First-principles data

| compound | system | method | remark | adsorption energy with surface reaction, referenced to the gas-phase molecule (exothermic negative) [eV] |
|---|---|---|---|---|
| PH3 adsorbed on bare Ni(111) | coverage 1.20 per nm², reacted: split into PH (on Ni) and 2 × H (on Ni), 2 P-H bonds opened | rev-vdW-DF2 | the same calculation in r2SCAN+rVV10 missed its lab check; other products may be lower | -2.59 |
| clean beta-phase Si3N4(0001) substrate after SiCl4 adsorption | coverage 0.67 per nm², reacted: split into SiCl3 (on N and Si) and Cl (on Si), 1 Si-Cl bond opened | r2SCAN+rVV10 | not checked against measurements; the surface is metastable, as it has a lower form; other products may be lower | -3.32 |
| SiH2 on fluorinated α-Al2O3(0001), bridging F density 15.3 × 10¹⁴ cm⁻² | coverage 0.73 per nm², reacted: SiH2F (with F from the surface, on Al) | rev-vdW-DF2//r2SCAN+rVV10 | not checked against measurements; other products may be lower | -0.50 |
| acetylacetone (enol) adsorbed on hydroxylated monoclinic HfO2(001), with 7.6 bridging OH per nm² | coverage 0.95 per nm², reacted: split into C5H7O2 (on Hf) and H (on O), 1 O-H bond opened | ωB97M-V//r2SCAN+rVV10 | not checked against measurements; other products may be lower | -1.51 |
| AlMe2(OiPr) adsorbed on Ge(100)-(2×1), with one H on each dimer atom | coverage 0.78 per nm², reacted: its O on 1 Ge, its Al on 1 Ge, inserted into a surface bond, and in the surface 1 Ge-Ge bond opened | HSE06-D3//r2SCAN+rVV10 | not checked against measurements; counts from the monomer, though the vapour can be largely dimers; other products may be lower | -0.83 |
| B2H6 on a clean silicon (100) surface, p(2×2) reconstruction with asymmetric (buckled) dimers | coverage 0.85 per nm², reacted: 1 of its B on 1 Si, 1 of its H on 1 Si, rearranged, and in the adsorbate 1 B-H bond opened | HSE06-D3//r2SCAN+rVV10 | the same calculation in r2SCAN+rVV10 missed its lab check; other products may be lower | -1.32 |
| atomic Cl adsorbed on GaN(0001), with H on three in four of the top Ga atoms | coverage 0.95 per nm², reacted: on 1 Ga, H2 came loose from the slab, and in the surface 2 Ga-H bonds opened and 1 H-H bond formed | RPBE-D3//r2SCAN+rVV10 | not checked against measurements; the slab has an unscreened polarization field; other products may be lower | -2.40 |
| Pt(MeCp)Me3 adsorbed on bare θ-TaN(0001), ending in Ta | coverage 1.12 per nm², reacted: split into PtC6H7 (on Ta) and 3 × CH3 (on Ta), 3 Pt-C bonds opened | rev-vdW-DF2 | the same calculation in r2SCAN+rVV10 missed its lab check; the surface is metastable, as it has a lower form; other products may be lower | -7.83 |
| SiH4 precursor or reactant on a dried a-SiO2 film surface with strained, exposed Si and 1.4 free OH/nm² | coverage 0.69 per nm², reacted: split into SiH3 (on O) and H (on Si), 1 Si-H bond opened | HSE06-D3//r2SCAN+rVV10 | the same calculation in r2SCAN+rVV10 missed its lab check; one small patch, and a learned potential made the glass; the surface is metastable, as it has a lower form; other products may be lower | -1.54 |
| WF6 adsorbed on the clean m-ZrO2(-111) surface | coverage 0.75 per nm², reacted: split into WF5 (on O and Zr) and F (on Zr), 1 W-F bond opened | RPBE-D3//r2SCAN+rVV10 | not checked against measurements; other products may be lower | -1.62 |
| AlMe3 adsorbed on bare tetragonal SrTiO3(001), TiO2-ended | coverage 0.83 per nm², reacted: split into AlCH3 (on O and Sr) and 2 × CH3 (on Ti), 2 Al-C bonds opened | RPBE-D3//r2SCAN+rVV10 | not checked against measurements; the real surface's reconstruction is left out; counts from the monomer, though the vapour can be largely dimers; other products may be lower | -3.05 |
| InMe3 adsorbed on chlorinated rutile TiO2(110), with 2.6 terminal Cl and 2.6 bridging Cl per nm² | coverage 0.87 per nm², reacted: split into InCH3 (on Cl and O) and C2H6 (unbound), 2 In-C bonds opened and 1 C-C bond formed | r2SCAN+rVV10 | not checked against measurements; depends on the slab's thickness; other products may be lower | -3.10 |